Formula & Symmetry & System & Method & Remark & Result \\
\hline
ferroelectric lithium niobate & - & Ir dopant on a Nb site (Ir$_{Nb}$) & HSE & a further charge may be stable & highest stable charge q 4 e; lowest stable charge state -2 e \\
the reaction CH3NC(CH3)NCH2* → CH3NC(CH2)NCH2* + H* on Al/Cu-terminated η2-CuAl(001) (axes b < c < a) & - & - & harmonic transition-state theory on optB88-vdW//rev-vdW-DF2 & the same calculation in rev-vdW-DF2 missed its lab check on barriers & log10 of the forward rate coefficient in s⁻¹ at 200 °C -1.6; log10 of the forward rate coefficient in s⁻¹ at 300 °C 0.9; log10 of the forward rate coefficient in s⁻¹ at 400 °C 2.7; log10 of the reverse rate coefficient in s⁻¹ per surface site at 300 °C, for unit coverages of the reacting species 6.7; log10 of the reactive uptake coefficient per gas-surface collision at T = 300 °C 0.0 \\
elementary step Hf(NH$_{3}$)Cl$_{2}$* → Hf(NH$_{3}$)Cl* + Cl* at the Hf/N-terminated (100) surface of HfN & - & - & harmonic transition-state theory on RPBE//rev-vdW-DF2 & a lower minimum than the products' lies just after the saddle & log10 of the reverse rate coefficient in s⁻¹ per surface site at 300 °C, for unit coverages of the reacting species 9.0 \\
hafnium disilicide & #63 & freestanding 0.55 nm thick membrane with (001) surface orientation, made, 3-layer slab & RPBE on rescaled r2SCAN geometries & - & electronic density of states at the Fermi energy, N(E$_{F}$) 0.531 states/(eV atom) \\
Be atom inserted into amorphous ZrB$_{2}$ & - & relaxed from the largest voids, site-averaged & r²SCAN & not checked against measurements; a learned potential made the glass & solution energy referenced to bulk Be -0.27 eV \\
cubic gallium phosphide & - & Mg–vacancy complex (Mg$_{Ga}$–V$_{P}$), most stable configuration of each charge state & DD-r2SCAN & not checked against measurements & (0/-) CTL above the VBM 1.40 eV; pressure coefficient of the (0/-1) transition level relative to the valence band maximum -33 meV/GPa; pressure coefficient of the energy separation from the (0/-1) level up to the CBM 15 meV/GPa \\
gas-phase oxygen transfer Cu(hfac) + N2O → CuO(hfac) + N2 & - & hfac: hexafluoroacetylacetonate & ωB97M-V//ωB97X-D3(BJ) & this method missed its lab check on activation energies; spin-contaminated; part of the path wasn't followed, so the barrier may be higher; a far lower saddle may exist & ΔH‡ (298 K, singlet path, vs. separated reactants) 93.6 kJ mol⁻¹ \\
wurtzite ZnS with 33.3% Ca on the cation sublattice & - & cell and ions relaxed to zero stress, single Zn$_{32}$Ca$_{16}$S$_{48}$ SQS cell & GGA-PBEsol & not checked against measurements & a-axis lattice constant 4.013 Å; unit-cell dimension along the c axis 6.250 Å \\
beta-silicon nitride & #176 & Mg–P complex (Mg$_{Si}$–P$_{Si}$), most stable configuration of each charge state & r²SCAN & not checked against measurements & relaxation volume ΔV$_{rel}$ of the -1 charge state, Fermi energy at the valence band edge 6.4 Å3; relaxation volume ΔV$_{rel}$ of the -1 charge state, Fermi energy at the conduction band edge 4.1 Å3; dΔE_f/dε for (001) in-plane biaxial strain (positive in tension), q = -1, ε$_{F}$ = 0 at the VBM -112 meV/%; rate of change of the formation energy with uniaxial-stress tensile strain along [100], q = -1, Fermi energy at the valence band edge, lowest value over orientations -57 meV/%; max ∂E$_{form}$/∂ε for [100] uniaxial stress, tension positive, maximum taken over orientations, charge state q = -1, ε$_{F}$ = VBM -12 meV/% \\
amorphous In-Ga-Zn oxide (In:Ga:Zn = 1:3:6) & - & O atom (bonded to 2 In and 1 Zn; 3.04 Å from the defect) at an O vacancy with one H 4.0 Å away (charge -1; as H on metal; the missing O was bonded to 2 Ga and 2 Zn; the metals nearest to the vacant site are Ga at 1.3 Å, Zn at 1.8 Å, Zn at 2.0 Å, Zn at 3.1 Å and Ga at 3.6 Å) & LAK on r2SCAN geometries & such values missed their lab check; a learned potential made the glass; metals trap two of the electrons, and in HSE06 such forms are almost never as stable as charge +1; includes a lasting rearrangement of the glass & ¹⁷O NMR quadrupolar coupling parameter C_Q -3.80 MHz \\
2H-aluminum nitride & - & Hg dopant on an Al site (Hg$_{Al}$), charge 0, spin 1/2, about C3v symmetry, nucleus: N with 3 Al at 1.89 Å and 1 Hg at 2.27 Å, with the most spin & HSE & - & principal component of A(¹⁴N) with the smallest absolute value -10.6 MHz; intermediate-magnitude principal value of the ¹⁴N hyperfine tensor -10.6 MHz; largest-magnitude principal component of the nitrogen-14 hyperfine interaction 69.6 MHz; core spin-polarisation contribution to the ¹⁴N Fermi contact term -26.8 MHz \\
amorphous 2:1:2 indium-gallium-zinc oxide & - & Zn atom (bonded to 4 O at 1.92 to 2.04 Å), pristine, quenched model 5 & r2SCAN with semicore states & such values missed their lab check; a learned potential made the glass & ⁶⁷Zn C_Q 21.6 MHz \\
gaseous RhF4 & - & name: rhodium tetrafluoride & binary-encounter-Bethe (BEB) theory on G0W0 levels//ωB97X-D3(BJ) & not checked against measurements & total electron impact ionisation cross-section at 200 eV 8.60 Å²; total electron impact ionisation cross-section at 500 eV 5.73 Å²; total electron impact ionisation cross-section at 1000 eV 3.66 Å² \\
rutile germanium dioxide & #136 & Fe dopant on a Ge site (Fe$_{Ge}$), μ$_{tot}$(q = 0) = 2 μB, μ$_{tot}$(q = -1) = 3 μB, q = -1 in a metastable atomic configuration & HSE & a lower electronic state was found; such energies were too low in their lab check & vertical emission energy for recombination of a conduction band electron with the defect in charge state 0 0.84 eV; vertical excitation energy from the defect level to the CBM, initial charge state -1 3.04 eV; vertical emission energy for recombination of a valence band hole with the defect in charge state -1 0.73 eV; optical ionization energy (vertical) for hole detrapping from charge 0 2.93 eV \\
the reaction Mo(N(CH3)2)3* → Mo(N(CH3)2)2* + N(CH3)2* on Mo/Si-terminated tetragonal MoSi2(110) & - & - & optB88-vdW//rev-vdW-DF2 & the same calculation in rev-vdW-DF2 missed its lab check & E$_{a}$ from the adsorbed reactant 0.88 eV \\
ligand redistribution TaH$_{2}$I$_{3}$(g) + AlH$_{3}$(g) → TaH$_{3}$I$_{2}$(g) + AlH$_{2}$I(g) & - & - & ωB97X-D3(BJ) & - & entropy of reaction at 298 K and 1 bar 35.7 J/(mol K); change in zero-point energy on reaction 0.8 kJ mol⁻¹ \\